Calculated properties

Within DFT-r2SCAN, Fe4Pt (R-3m, rhombohedral) is found to have a compression modulus of 189 GPa. NiAs-type FeSb (P6_3/mmc, hexagonal) was studied in DFT-r2SCAN, where its formation energy equals 0.09 eV per atom. Experimentally, it has a formation enthalpy of -10 kJ/mol (298 K). Within DFT-r2SCAN, In2MoO4(TeO3)2 (P21/c) is found to have a compression modulus of 45 GPa. SnAsSe (C2/m) was studied in AFQMC on cohesion (with the RPA's size correction), where its auxiliary-field QMC cohesive energy E_coh equals 3.222 eV per atom and its fraction of the cohesive energy due to electron correlation equals 60 %. Sr2YTaO6 (P21/c) was studied in DFT-r2SCAN, where its density ρ equals 6.38 g/cm3, its E_hull (compound itself excluded from the hull) equals -45 meV/atom and its cohesive energy of the solid equals 6.74 eV per atom. The (100) surface of Co20Al3B6 (Fm-3m) was studied in DFT-r2SCAN, where its γ_surf equals 2.62 J/m^2. Within DFT-r2SCAN, the (111) facet of Mg2NiH4 (C2/c, monoclinic) (ISPIN = 1) is found to have an E_vac − E_VBM of 3.86 eV. The (331) surface of AlSb (F-43m) was studied in DFT-r2SCAN (remark: may be polar), where its γ_surf equals 0.86 J/m^2.